Calculated properties

Within r²SCAN, orthorhombic CrZn3 (Cmcm, orthorhombic) is found to have a plasma frequency ωp of 3.81 eV, a vF,rms of 4.68 ×10⁵ m/s, an electrical resistivity times electron MFP of 17.1 ×10⁻¹⁶ Ω m², a minimum unscreened plasma frequency of 2.32 eV, an ωp,max of 4.96 eV and a ρλ along the most favorable axis of 11.1 ×10⁻¹⁶ Ω m².
LaNi3Cu (Imma) was studied in r²SCAN, where its plasma frequency ωp equals 2.74 eV, its vF,rms equals 2.92 ×10⁵ m/s, its electrical resistivity times electron MFP equals 20.9 ×10⁻¹⁶ Ω m², its minimum unscreened plasma frequency equals 2.24 eV, its ωp,max equals 3.30 eV and its ρλ along the most favorable axis equals 14.3 ×10⁻¹⁶ Ω m².
Within r²SCAN, hexagonal MnCo5Ge3 (P63/mcm, hexagonal) is found to have a plasma frequency ωp of 1.99 eV, a vF,rms of 2.22 ×10⁵ m/s, an electrical resistivity times electron MFP of 30.4 ×10⁻¹⁶ Ω m², a minimum unscreened plasma frequency of 1.67 eV, an ωp,max of 2.52 eV and a ρλ along the most favorable axis of 18.5 ×10⁻¹⁶ Ω m².
Within r²SCAN, monoclinic Sc2IrGe2 (C2/m, monoclinic) is found to have a plasma frequency ωp of 2.94 eV, a vF,rms of 3.85 ×10⁵ m/s, an electrical resistivity times electron MFP of 24.1 ×10⁻¹⁶ Ω m², a minimum unscreened plasma frequency of 2.26 eV, an ωp,max of 3.66 eV and a ρλ along the most favorable axis of 17.9 ×10⁻¹⁶ Ω m².
Within r²SCAN, tetragonal CaY2Au3 (P4/mmm, tetragonal) is found to have a plasma frequency ωp of 5.27 eV, a vF,rms of 6.51 ×10⁵ m/s, an electrical resistivity times electron MFP of 12.6 ×10⁻¹⁶ Ω m², a minimum unscreened plasma frequency of 4.60 eV, an ωp,max of 5.58 eV and a ρλ along the most favorable axis of 11.3 ×10⁻¹⁶ Ω m².
Within r²SCAN, orthorhombic Mg4NiBi (Immm, orthorhombic) is found to have a plasma frequency ωp of 3.83 eV, a vF,rms of 5.53 ×10⁵ m/s, an electrical resistivity times electron MFP of 19.5 ×10⁻¹⁶ Ω m², a minimum unscreened plasma frequency of 3.20 eV, an ωp,max of 4.17 eV and a ρλ along the most favorable axis of 16.5 ×10⁻¹⁶ Ω m².
tetragonal Ti5TaFe4 (P4/mmm, tetragonal) was studied in r²SCAN, where its plasma frequency ωp equals 3.29 eV, its vF,rms equals 3.94 ×10⁵ m/s, its electrical resistivity times electron MFP equals 19.1 ×10⁻¹⁶ Ω m², its minimum unscreened plasma frequency equals 2.20 eV, its ωp,max equals 3.72 eV and its ρλ along the most favorable axis equals 15.0 ×10⁻¹⁶ Ω m².
tetragonal Zr4Cu3As8 (P-4m2, tetragonal) was studied in r²SCAN, where its plasma frequency ωp equals 4.26 eV, its vF,rms equals 6.17 ×10⁵ m/s, its electrical resistivity times electron MFP equals 18.4 ×10⁻¹⁶ Ω m², its minimum unscreened plasma frequency equals 1.67 eV, its ωp,max equals 5.08 eV and its ρλ along the most favorable axis equals 13.0 ×10⁻¹⁶ Ω m².
Within r²SCAN, orthorhombic ZrW6Mo5 (Immm, orthorhombic) is found to have a plasma frequency ωp of 5.89 eV, a vF,rms of 7.15 ×10⁵ m/s, an electrical resistivity times electron MFP of 10.9 ×10⁻¹⁶ Ω m², a minimum unscreened plasma frequency of 5.66 eV, an ωp,max of 6.02 eV and a ρλ along the most favorable axis of 10.4 ×10⁻¹⁶ Ω m².
orthorhombic Ti2PdZn3 (Fmmm, orthorhombic) was studied in r²SCAN, where its plasma frequency ωp equals 2.30 eV, its vF,rms equals 2.02 ×10⁵ m/s, its electrical resistivity times electron MFP equals 21.5 ×10⁻¹⁶ Ω m², its minimum unscreened plasma frequency equals 1.82 eV, its ωp,max equals 2.95 eV and its ρλ along the most favorable axis equals 14.0 ×10⁻¹⁶ Ω m².
Within r²SCAN, orthorhombic Sc2PdSi (Amm2, orthorhombic) is found to have a plasma frequency ωp of 3.40 eV, a vF,rms of 4.16 ×10⁵ m/s, an electrical resistivity times electron MFP of 19.1 ×10⁻¹⁶ Ω m², a minimum unscreened plasma frequency of 1.73 eV, an ωp,max of 5.22 eV and a ρλ along the most favorable axis of 8.89 ×10⁻¹⁶ Ω m².
Within r²SCAN, hexagonal La2Pd3Zn6 (P-62m, hexagonal) is found to have a plasma frequency ωp of 4.36 eV, a vF,rms of 5.22 ×10⁵ m/s, an electrical resistivity times electron MFP of 14.8 ×10⁻¹⁶ Ω m², a minimum unscreened plasma frequency of 3.91 eV, an ωp,max of 5.14 eV and a ρλ along the most favorable axis of 9.90 ×10⁻¹⁶ Ω m².
Within r²SCAN, Sc5CdZn4 (P4/mmm) is found to have a plasma frequency ωp of 3.87 eV, a vF,rms of 3.78 ×10⁵ m/s, an electrical resistivity times electron MFP of 13.4 ×10⁻¹⁶ Ω m², a minimum unscreened plasma frequency of 3.39 eV, an ωp,max of 4.08 eV and a ρλ along the most favorable axis of 12.1 ×10⁻¹⁶ Ω m².
YWB3 (P21/m) was studied in r²SCAN, where its plasma frequency ωp equals 3.67 eV, its vF,rms equals 5.27 ×10⁵ m/s, its electrical resistivity times electron MFP equals 20.6 ×10⁻¹⁶ Ω m², its minimum unscreened plasma frequency equals 3.42 eV, its ωp,max equals 4.04 eV and its ρλ along the most favorable axis equals 17.7 ×10⁻¹⁶ Ω m².
Within r²SCAN, monoclinic Sc3Hf2ZrN6 (C2/m, monoclinic) is found to have a plasma frequency ωp of 6.26 eV, a vF,rms of 8.74 ×10⁵ m/s, an electrical resistivity times electron MFP of 11.4 ×10⁻¹⁶ Ω m², a minimum unscreened plasma frequency of 6.18 eV, an ωp,max of 6.40 eV and a ρλ along the most favorable axis of 10.9 ×10⁻¹⁶ Ω m².
tetragonal SrPdSb (I41md, tetragonal) was studied in r2SCAN+rVV10, where its plasma frequency ωp equals 3.74 eV, its vF,rms equals 6.19 ×10⁵ m/s, its electrical resistivity times electron MFP equals 22.1 ×10⁻¹⁶ Ω m², its minimum unscreened plasma frequency equals 3.44 eV, its ωp,max equals 3.88 eV and its ρλ along the most favorable axis equals 20.1 ×10⁻¹⁶ Ω m².
rhombohedral Sc2NiRh3 (R-3m, rhombohedral) was studied in r²SCAN, where its plasma frequency ωp equals 3.57 eV, its vF,rms equals 3.31 ×10⁵ m/s, its electrical resistivity times electron MFP equals 13.8 ×10⁻¹⁶ Ω m², its minimum unscreened plasma frequency equals 3.54 eV, its ωp,max equals 3.59 eV and its ρλ along the most favorable axis equals 13.8 ×10⁻¹⁶ Ω m².
Within r²SCAN, tetragonal Zr5Ni2Al (I4/mmm, tetragonal) is found to have a plasma frequency ωp of 3.09 eV, a vF,rms of 3.06 ×10⁵ m/s, an electrical resistivity times electron MFP of 17.1 ×10⁻¹⁶ Ω m², a minimum unscreened plasma frequency of 1.81 eV, an ωp,max of 3.56 eV and a ρλ along the most favorable axis of 13.3 ×10⁻¹⁶ Ω m².
orthorhombic YGa (Cmcm, orthorhombic) was studied in r²SCAN, where its plasma frequency ωp equals 3.26 eV, its vF,rms equals 4.29 ×10⁵ m/s, its electrical resistivity times electron MFP equals 20.9 ×10⁻¹⁶ Ω m², its minimum unscreened plasma frequency equals 2.62 eV, its ωp,max equals 3.82 eV and its ρλ along the most favorable axis equals 15.1 ×10⁻¹⁶ Ω m².
Within r²SCAN, Mn2Fe4GeSi (P-4m2) is found to have a plasma frequency ωp of 4.88 eV, a vF,rms of 4.21 ×10⁵ m/s, an electrical resistivity times electron MFP of 10.6 ×10⁻¹⁶ Ω m², a minimum unscreened plasma frequency of 4.63 eV, an ωp,max of 5.35 eV and a ρλ along the most favorable axis of 10.5 ×10⁻¹⁶ Ω m².
Within r²SCAN, cubic Pd3Pb (Pm-3m, cubic) is found to have a plasma frequency ωp of 1.82 eV, a vF,rms of 3.50 ×10⁵ m/s and an electrical resistivity times electron MFP of 61.5 ×10⁻¹⁶ Ω m².
cubic Au2MnIn (Fm-3m, cubic) was studied in r²SCAN, where its plasma frequency ωp equals 7.60 eV, its vF,rms equals 10.5 ×10⁵ m/s, its electrical resistivity times electron MFP equals 9.64 ×10⁻¹⁶ Ω m² and its spin polarization of the current equals 22 %.
Within r²SCAN, hexagonal ScNi2Si (P63/mmc, hexagonal) is found to have a plasma frequency ωp of 4.60 eV, a vF,rms of 4.65 ×10⁵ m/s, an electrical resistivity times electron MFP of 11.9 ×10⁻¹⁶ Ω m², a minimum unscreened plasma frequency of 2.95 eV, an ωp,max of 5.23 eV and a ρλ along the most favorable axis of 9.71 ×10⁻¹⁶ Ω m².
cubic TmSb (thulium monoantimonide) (Pm-3m, cubic) was studied in r2SCAN+rVV10, where its plasma frequency ωp equals 4.37 eV, its vF,rms equals 6.50 ×10⁵ m/s and its electrical resistivity times electron MFP equals 17.8 ×10⁻¹⁶ Ω m².
orthorhombic WFeCo (Imma, orthorhombic) was studied in r²SCAN, where its plasma frequency ωp equals 3.86 eV, its vF,rms equals 2.50 ×10⁵ m/s, its electrical resistivity times electron MFP equals 9.32 ×10⁻¹⁶ Ω m², its minimum unscreened plasma frequency equals 3.59 eV, its ωp,max equals 4.01 eV and its ρλ along the most favorable axis equals 8.51 ×10⁻¹⁶ Ω m².
rhombohedral Y2NS (R-3m, rhombohedral) was studied in r²SCAN, where its plasma frequency ωp equals 4.49 eV, its vF,rms equals 6.64 ×10⁵ m/s, its electrical resistivity times electron MFP equals 16.8 ×10⁻¹⁶ Ω m², its minimum unscreened plasma frequency equals 3.97 eV, its ωp,max equals 4.73 eV and its ρλ along the most favorable axis equals 15.4 ×10⁻¹⁶ Ω m².
Within r2SCAN+rVV10, bcc elemental antimony is found to have a plasma frequency ωp of 11.67 eV, a vF,rms of 15.3 ×10⁵ m/s and an electrical resistivity times electron MFP of 5.59 ×10⁻¹⁶ Ω m².
hexagonal Sc3Zr3IrTe2 (P-62m, hexagonal) was studied in r²SCAN, where its plasma frequency ωp equals 2.79 eV, its vF,rms equals 2.55 ×10⁵ m/s, its electrical resistivity times electron MFP equals 19.9 ×10⁻¹⁶ Ω m², its minimum unscreened plasma frequency equals 1.43 eV, its ωp,max equals 4.39 eV and its ρλ along the most favorable axis equals 8.97 ×10⁻¹⁶ Ω m².
tetragonal LaSnSb2 (P4/mmm, tetragonal) was studied in r2SCAN+rVV10, where its plasma frequency ωp equals 6.79 eV, its vF,rms equals 9.11 ×10⁵ m/s, its electrical resistivity times electron MFP equals 10.4 ×10⁻¹⁶ Ω m², its minimum unscreened plasma frequency equals 5.92 eV, its ωp,max equals 7.19 eV and its ρλ along the most favorable axis equals 9.42 ×10⁻¹⁶ Ω m².
Within r²SCAN, tetragonal Ca2Pt3AgGe4 (P-4m2, tetragonal) is found to have a plasma frequency ωp of 4.71 eV, a vF,rms of 6.37 ×10⁵ m/s, an electrical resistivity times electron MFP of 14.7 ×10⁻¹⁶ Ω m², a minimum unscreened plasma frequency of 2.74 eV, an ωp,max of 5.44 eV and a ρλ along the most favorable axis of 11.0 ×10⁻¹⁶ Ω m².
orthorhombic La2Co5Zn5 (Pmmm, orthorhombic) was studied in r²SCAN, where its plasma frequency ωp equals 2.41 eV, its vF,rms equals 2.57 ×10⁵ m/s, its electrical resistivity times electron MFP equals 23.9 ×10⁻¹⁶ Ω m², its minimum unscreened plasma frequency equals 1.90 eV, its ωp,max equals 3.03 eV and its ρλ along the most favorable axis equals 14.7 ×10⁻¹⁶ Ω m².
Within r2SCAN+rVV10, rhombohedral Ge4P3 (R-3m, rhombohedral) is found to have a plasma frequency ωp of 5.48 eV, a vF,rms of 9.21 ×10⁵ m/s, an electrical resistivity times electron MFP of 16.2 ×10⁻¹⁶ Ω m², a minimum unscreened plasma frequency of 3.94 eV, an ωp,max of 6.10 eV and a ρλ along the most favorable axis of 13.6 ×10⁻¹⁶ Ω m².